{"compound": "ordered SrMgSi0.5Ge0.5", "space_group": "P4mm", "method": "optPBE-vdW", "mean atomic volume [A^3/atom]": 26.2}
{"compound": "ordered ScTe0.5S0.5", "space_group": "R3m", "system": "biaxially strained by -1% in the (11-20) plane", "method": "r2SCAN", "Fermi velocity averaged over the Fermi surface [10⁵ m/s]": 2.745, "elastic strain energy [meV atom⁻¹]": 2.425, "half-trace of the in-plane stress tensor (compression negative) [GPa]": -1.857}
{"compound": "LiTaIrIn", "space_group": "F-43m", "method": "PBEsol", "lowest zone-centre optic mode frequency (negative when imaginary) [1/cm]": 148.8, "mean clamped-ion dielectric constant": 20.84, "static refractive index n(0) averaged over directions": 4.565, "refractive index difference ne − no": 0.000}
{"compound": "ZrNbRu2", "space_group": "Fm-3m", "method": "r2SCAN", "unit-cell edge length a [Å]": 6.411, "ρ_calc [g/cm3]": 9.737, "mean nearest-neighbor separation [Å]": 2.776}